Calculated properties

Compound, Space group, System, Method, Remark, Surface energy [J/m^2]
Mg5Sc2O8, Immm, (110) surface, r²SCAN, may be polar, 1.19